{"compound": "Si4O5N2 on Si(001)", "system": "Si dangling bond (backed by three Si, a model of the Pb1 centre) near the interface, 1.0 Å into the Si from interface 2, total charge +1, reaction: Si-H + H on an anion → bare Si + H2", "method": "HISS", "remark": "one path at one site in one model; the H2 is bound to the site; the same calculation in HSE06 missed its lab check", "initial-state energy relative to the isolated neutral dangling bond, gas-phase H₂ and a hole at the Si valence-band maximum [eV]": -0.70, "transition-state energy ETS referenced to an isolated neutral DB, H₂(g) and a hole at the silicon valence band edge [eV]": -0.08, "ΔE of the final state (reference: dangling bond alone at q = 0, free H₂, one hole at the Si VBM) [eV]": -0.21}
{"compound": "gas-phase reaction Hf(iPr)Cl3 → HfCl3 + iPr", "method": "a collision-limit estimate on PBE0-D3(BJ)", "remark": "not checked against measurements", "log10 k∞ (s⁻¹), upper bound, 200 °C": -11.3, "log10 k∞ (s⁻¹), upper bound, 300 °C": -6.0, "log10 k∞ (s⁻¹), upper bound, 400 °C": -2.3}
{"compound": "antipolar orthorhombic (Pbca) Hf0.5Zr0.5O2 with La on 12.5% of the cation sites and Ta on 12.5% of the cation sites", "system": "stress-free, one quasi-random Hf12Zr12La4Ta4O64 cell", "method": "r²SCAN+rVV10", "volume/cation [Å3]": 34.39}
{"compound": "non-crystalline In–Ga–Zn oxide with [In]:[Ga]:[Zn] = 2:1:2", "system": "In atom (bonded to 5 O at 2.09 to 2.22 Å), defect-free, quenched sample 1", "method": "r²SCAN with semicore states", "remark": "such values missed their lab check, which had only other elements; a learned potential made the glass", "¹¹⁵In NMR quadrupolar coupling parameter C_Q [MHz]": 217}
{"compound": "a-SiO₂ (normal density, bond-switching model)", "system": "reaction Si-O + HF → Si-F + H-O of one molecule with one Si-O bond, at one 1.62 Å bond picked for a low transition state, with the attacked Si bonded to 4 O, and the leaving O to 2 Si at an angle of 122° to the bond", "method": "PBE0-D3(BJ) on r²SCAN+rVV10 geometries", "remark": "the glass is a bond-switching model; the attacked bond doesn't fully break", "computed band gap Eg at Γ for the transition structure [eV]": 8.23, "computed Γ-point electronic gap of the cell in the reaction's final state [eV]": 8.07}
{"compound": "an isolated pair of neutral Li and Te atoms", "system": "lowest electronic state found, head-on collision, by centre-of-mass energy", "method": "scalar-relativistic MP2", "remark": "not checked against measurements", "closest-approach distance at 1 eV [Å]": 1.716, "closest-approach distance at 3 eV [Å]": 1.580, "closest-approach distance at 10 eV [Å]": 1.332, "closest-approach distance at 30 eV [Å]": 1.045, "closest-approach distance at 100 eV [Å]": 0.765, "closest-approach distance at 300 eV [Å]": 0.542}
{"compound": "layered hexagonal (held flat) Al0.67Sc0.33N with La on 16.7% of the cation sites", "system": "stress-free, one quasi-random Al24Sc16La8N48 cell", "method": "r²SCAN+rVV10", "ECN(Al)": 3.9, "mean bond distance of Al to its bonded neighbours [Å]": 1.956, "ECN(Sc)": 4.7, "mean bond distance of Sc to its bonded neighbours [Å]": 2.147, "ECN(La)": 4.8, "mean bond distance of La to its bonded neighbours [Å]": 2.404}
{"compound": "rhodium interstitial in amorphous Ta₄₀W₃₅Si₂₅", "system": "relaxed from the largest voids, mean over sites", "method": "r2SCAN", "remark": "not checked against measurements; a learned potential made the glass; the glass settled further at some sites", "solution energy relative to bulk Rh [eV]": -0.50}
{"compound": "reaction Ir(acac)3* → Ir(acac)2* + acac* on Al/Ir-terminated IrAl(110)", "system": "acac: acetylacetonate", "method": "rev-vdW-DF2", "remark": "DFT didn't follow the whole path", "Ir-O separation at the saddle point for the dissociating bond [Å]": 2.06, "imaginary frequency of the transition state (magnitude, rigid slab) [1/cm]": 89, "total net Bader charge of the adsorbed species in the TS geometry [e]": -0.74, "zero-point energy correction to the forward activation energy [eV]": -0.04}
{"compound": "amorphous WO₃ slab with a surface OH density of 4.1 per nm², modeling the native oxide on tungsten", "system": "MoCl5 adsorbed on a full inhibitor layer of bis(dimethylamino)dimethylsilane (bound by SiMe2(NMe2)2 + 2 H* → SiC4H13N* + C2H7N; 2.0 per nm²), less one molecule per cell,, 1.46 nm² cell", "method": "r²SCAN+rVV10", "remark": "one patch of a glass that a learned potential made", "minimum Cl(molecule)–H(inhibitor) distance [Å]": 2.57, "shortest distance from the molecule's Cl to the surface's W [Å]": 2.87, "shortest distance from the molecule's Mo to the surface's O [Å]": 1.83, "z(Mo, precursor) − z(top heavy atom, undisturbed layer) [Å]": -0.8, "Q_Bader(adsorbate) [e]": -0.44}
{"compound": "gas-phase ion-pair formation e⁻ + Ni(OMe) → Ni⁺ + OCH3⁻ + e⁻", "method": "r²SCAN-D4//ωB97X-D3(BJ)", "remark": "not checked against measurements; the double hybrid and the other functionals disagree", "Eth (thermochemical, 0 K) [eV]": 9.66}
{"compound": "gas-phase reaction MoOF4 + SiH3NHSiH3 → Mo(N(SiH3)2)(OH)F4", "system": "second reactant: a molecular model of an imide bridge; surface modeled: silicon nitride", "method": "PBE0-D3(BJ)//ωB97X-D3(BJ)", "remark": "not checked against measurements", "ΔH of reaction at 298 K [kJ mol⁻¹]": 52.8}
{"compound": "bare Si(001)-2×1", "system": "band of the umbrella of GeH3 bonded to Ge (one mode per cell) at the reacting site after the step GeH4(g) → GeH3* + H* (at neighbouring atoms of two dimers in one row (bare Ge and bare Ge)), 2.4 nm² cell", "method": "rev-vdW-DF2", "remark": "the product may have lower forms", "harm. freq. [1/cm]": 736}
{"compound": "polar orthorhombic (Pca21) Hf0.5Zr0.5O2 with Zn on 6.25% of the cation sites and compensating vacancies on 3.12% of the O sites", "system": "stress-free, one quasi-random Hf15Zr15Zn2O62 cell", "method": "LDA", "mean static dielectric constant at fixed strain": 23.6, "ε11^S (static, a = long axis)": 20.5, "strain-clamped static dielectric constant εbb": 24.3, "clamped static relative permittivity along the polar axis c": 26.1}
{"compound": "O in place of one Si atom 0.6 Å below the Ni-terminated δ-Ni2Si(100) surface", "system": "axes b < a < c", "method": "rev-vdW-DF2", "remark": "this method missed its lab check on pure metals", "segregation energy relative to the equivalent site 3.5 Å below the surface (negative if this site is favored) [eV]": -1.74}
{"compound": "clean TiN(100)", "system": "surface Ti atom (bonded to 5 N, and to O of the adsorbate; level with the adsorbate-free surface's top heavy atom) beside intact adsorbed N2O, coverage 0.86 per nm²", "method": "r²SCAN ΔSCF on r²SCAN+rVV10 geometries", "remark": "its lab check passed, but had no case like this; at best metastable, as a reacted form is lower", "ΔEB(Ti 2p3/2) relative to the substrate line [eV]": 0.41, "Ti 2p3/2 BE shift from the substrate line (initial-state part only) [eV]": 0.55, "final-state (screening) contribution to the Ti 2p3/2 binding energy shift from the substrate line [eV]": -0.14}
{"compound": "β-Si₃N₄ (0001) facet functionalized with NH₂ at 6.0/nm² and NH at 6.0/nm²", "system": "N atom (in C4H14N3Ti; bonded to 2 C and Ti; accepting an H bond from N; one of 2 alike) of the adsorbed product of the step N-Ti(NMe2)3* + NH3 → N-Ti(NH2)(NMe2)2* + HNMe2 (earlier: Ti(NMe2)4 binds at N-H and loses NMe2 as HNMe2), coverage 0.67 per nm²", "method": "PBEsol ΔSCF on r²SCAN+rVV10 geometries", "remark": "its lab check passed, but had no case like this; the product may have lower forms", "N 1s XPS peak position on a binding-energy scale zeroed at the adsorbate-free surface's vacuum level and calibrated with one measured line [eV]": 402.18, "ΔEB(N 1s) relative to the substrate line [eV]": 1.63}
{"compound": "amorphous Si₄₂C₁₀O₆₄ cell representing H-free SiOC with 9 at.% C", "system": "one CO2 molecule, at one cell's bottleneck, in a ring of 6 Si, 2 C and 4 O atoms, centred 1.61 Å from the nearest atom of the undisturbed glass, closest contact O to O 2.32 Å", "method": "PBE0-D3(BJ) on r²SCAN+rVV10 geometries", "remark": "not checked against measurements; the glass is a bond-switching model; for the intact gas, which may also react with the glass", "energy barrier for permeation from the gas phase to the highest saddle point on the most favourable path through the glass [eV]": 3.08, "bottleneck energy of the easiest diffusion path through the glass, relative to the most stable site [eV]": 3.59}
{"compound": "InGaZnO₄ in the amorphous state", "system": "O atom (bonded to 1 In, 1 Ga and 2 Zn; to 2 In and 1 Zn without the defect; 3.45 Å from the defect) at interstitial H (charge -1; as a hydroxyl; nearest metals Zn at 2.1 Å, Ga at 2.4 Å, In at 2.5 Å, Zn at 2.6 Å and Zn at 2.7 Å)", "method": "r2SCAN", "remark": "such values missed their lab check; a learned potential made the glass; metals trap two of the electrons, and in HSE06 such forms are almost never as stable as charge +1; includes a lasting rearrangement of the glass", "¹⁷O quadrupolar coupling constant C_Q [MHz]": -1.24, "quadrupolar asymmetry": 0.37}
{"compound": "F-covered amorphous HfO₂ (6.7 F atoms/nm²)", "system": "ligand transfer F* + AlH(CH3)2 → H* + AlF(CH3)2, which hands H to a top Hf atom (originally bonded to 5 F and 1 O), 1.19 nm² cell", "method": "transition-state theory on RPBE//r²SCAN+rVV10", "remark": "r2SCAN+rVV10 missed its lab check on barriers; a higher saddle may lie on the way; a lower path may exist; one patch of a glass that a learned potential made; the barrier may be largely the molecule's release from another site; the products lie above the transition state; the surface is metastable, as it has a lower form", "base-10 logarithm of the forward rate per unoccupied site in s⁻¹, from the gas at 1 Torr, 350 °C": -7.8, "common logarithm of the elementary-step rate constant in s⁻¹ at 150 °C, referenced to the adsorbed state": -8.4, "common logarithm of the elementary-step rate constant in s⁻¹ at 250 °C, referenced to the adsorbed state": -4.5, "common logarithm of the elementary-step rate constant in s⁻¹ at 350 °C, referenced to the adsorbed state": -1.8}
{"compound": "Si–Si bond cleavage by water in the Si cluster model SiH₂(OH)-SiF₃ in the aqueous phase", "system": "3 further explicit waters, in pure water, associative path", "method": "ωB97M-V/SMD//B3LYP-D4", "remark": "this method missed its lab check; the change with temperature is unreliable", "activation free energy at 80 °C (largest rise from the reactants or any earlier minimum) [kJ mol⁻¹]": 58.1, "common logarithm of the transition-state theory (TST) rate per bond per second in pure water at 80 °C": 4.3, "activation free energy at 160 °C (largest rise from the reactants or any earlier minimum) [kJ mol⁻¹]": 71.1, "common logarithm of the transition-state theory (TST) rate per bond per second in pure water at 160 °C": 4.4}
{"compound": "non-crystalline In–Ga–Zn oxide with [In]:[Ga]:[Zn] = 1:2:1", "system": "Ga atom (with a share of the trapped electrons; neighbours O at 1.89, 1.91 and 1.95 Å; nearest metal In at 2.64 Å; 1.43 Å from the defect) at an O vacancy (charge 0; the missing O was bonded to 1 In and 2 Ga; nearest metals Ga at 1.4 Å, In at 1.7 Å, Ga at 2.9 Å, Zn at 3.3 Å and Ga at 3.4 Å)", "method": "r2SCAN", "remark": "a learned potential made the glass", "increase in s-electron count within the atomic sphere relative to the same atom without the defect": 0.10}
{"compound": "Co", "space_group": "P6₃/mmc, #194", "system": "cleavage along a (0001) plane doped with Li at Co sites, 4.78 Li per nm² or 1 per 4 primitive cells of the plane, neutral cell, cut between atomic planes 1.98 Å apart", "method": "PBEsol", "remark": "this method missed its lab check", "change in relaxed cleavage energy per lithium atom (energy of segregation from the crystal to the cleaved surface, negative means embrittlement) [eV]": -0.91, "change in relaxed work of separation ΔW_sep/W_sep,0 relative to the pure crystal [%]": -13.7}
{"compound": "a-Al₂O₃ (7.2 OH/nm²)", "system": "N atom (bonded to H, and to O and 2 Al of the surface) of intact adsorbed NH, coverage 0.90 per nm²", "method": "r²SCAN+rVV10", "remark": "one small patch, and a learned potential made the glass; the surface is metastable, as it has a lower form; at best metastable, as a reacted form is lower; a bond of the surface opens", "N-H bond distance [Å]": 1.01, "bond length between adsorbate N and surface O [Å]": 1.50, "shortest adsorbate–surface N–Al distance [Å]": 1.89, "max. N-Al bond length (adsorbate-substrate) [Å]": 2.07, "z coordinate relative to the highest non-hydrogen atom of the slab without adsorbate [Å]": -1.0}
{"compound": "Gd-doped wurtzite Al₀.₆₇Sc₀.₃₃N with Gd on 8.33% of cation sites", "system": "stress-free, one quasi-random Al28Sc16Gd4N48 cell", "method": "PBEsol", "remark": "the same calculation in r2SCAN+rVV10 missed its lab check", "kt² [%]": 23.1}
{"compound": "a free-standing (10-10) film of 4 cation layers cut from hexagonal (P-3m1) La2O3", "system": "indexed on a 3.9 × 3.9 × 6.1 Å cell, bare", "method": "r²SCAN+rVV10", "remark": "not checked against measurements; it may have no barrier to the lower form; only metastable", "average Bader charge on the cations of cation plane 1, counting from the surface of higher vacuum energy [e]": 2.05, "average Bader charge on the cations of cation plane 2, counting from the surface of higher vacuum energy [e]": 2.08, "average Bader charge on the cations of cation plane 3, counting from the surface of higher vacuum energy [e]": 2.08, "average Bader charge on the cations of cation plane 4, counting from the surface of higher vacuum energy [e]": 2.05}
{"compound": "Mn at the Σ5 (001) twist grain boundary in fcc Rh", "system": "1.38 solute atoms per nm²", "method": "PBEsol", "remark": "the same calculation in r2SCAN missed its lab check; the functionals disagree on the sign", "segregation energy at the most favorable segregation site, referenced to the lowest-energy bulk Rh site (negative means segregation is favorable) [eV]": 0.04}
{"compound": "amorphous Ga2O3", "system": "O atom (bonded to 3 Ga; 2.77 Å from the defect) at interstitial H (charge -1; as H on metal; nearest metals Ga at 1.5 Å, Ga at 3.0 Å, Ga at 3.1 Å, Ga at 3.1 Å and Ga at 3.2 Å)", "method": "LAK on r²SCAN geometries", "remark": "such values missed their lab check; a learned potential made the glass; usually not the lowest form at this charge", "¹⁷O quadrupolar coupling constant C_Q [MHz]": 4.41}
{"compound": "amorphous In-Zn oxide (In:Zn = 1:3)", "system": "O atom (bonded to 2 In and 2 Zn; 2.87 Å from the defect) at interstitial H (charge -1; as a hydroxyl; nearest metals Zn at 2.6 Å, In at 2.7 Å, In at 2.8 Å, Zn at 2.9 Å and Zn at 2.9 Å)", "method": "r2SCAN", "remark": "not checked against measurements; a learned potential made the glass; it may ionize in a larger cell; metals trap two of the electrons, and in HSE06 such forms are almost never as stable as charge +1; without the cell's charged background, about 0.2 eV higher per unit of positive charge; with the core hole its sign may differ", "initial-state O 1s core-level binding energy shift relative to the O average in the defect-free film [eV]": -0.11, "O 1s binding energy shift without final-state effects, relative to the same atom in the absence of the defect [eV]": -0.02}
{"compound": "Pca2₁ Hf₀.₅Zr₀.₅O₂ with 6.25% Ni on cation sites, compensated by vacancies on 3.12% of O sites", "system": "stress-free, one quasi-random Hf15Zr15Ni2O62 cell, uniform polarization reversal with oxygen crossing the cation planes, through Pbcm", "method": "PBEsol", "remark": "not checked against measurements", "energy barrier to polarisation reversal, ΔEb [meV per formula unit]": 161.9, "energy difference between the reversed and initial states at fixed dopant positions [meV per formula unit]": 25.1, "spontaneous polarisation along c, taken as half the switched charge [μC/cm2]": 69.7}
{"compound": "C₂H₅/γ-TiAl(110) (Al-terminated)", "system": "1.37 nm² cell", "method": "r²SCAN+rVV10//rev-vdW-DF2", "remark": "not checked against measurements; the surface itself rearranges; at best metastable in rev-vdW-DF2; may be far too high, as forms that rebuild the surface were set aside; the slab's lower magnetic state isn't used", "average formation energy per adsorbate with respect to CH₄ and H₂ gases, 9.5 adsorbates/nm² [eV]": 1.95}
{"compound": "NH adlayer on the Al/Sc-terminated Al₃Sc(111) surface", "system": "1.16 nm² cell", "method": "rev-vdW-DF2", "remark": "lies above a mixture of thinner and denser layers in rev-vdW-DF2", "work function at a coverage of 8.6 per nm² [eV]": 2.52, "average net Bader charge on each adsorbate at 8.6 nm^-2 [e]": -1.58, "work function at a coverage of 12.1 per nm² [eV]": 2.43, "average net Bader charge on each adsorbate at 12.1 nm^-2 [e]": -1.58}